Simulation summary

crystal & symmetry & system & method & net magnetization [Bohr magnetons per atom] \\
\hline
Sr2ZrRuO6 & I4/m & - & r2SCAN+rVV10 & 0.20 \\
Li2Ni2TeO6 & C2/m & - & r2SCAN meta-GGA & 0.00 \\
iron monoxide & No. 225 & - & LAK & 2.00 \\
Fe$_3$Co$_2$Pd$_2$ & No. 160 & -3.6% strain applied along the [0001] axis & DFT-LDA & 1.59 \\